Q: What does optB88-vdW give for Al3Ga2P3Se3 (Pmm2) (remark: doubtful: it includes the strain energy of another functional's geometry)?
A: The energy of mixing from Ga5P3Se3 and Al5P3Se3 in the Pmm2 structure is -7.191 meV/atom.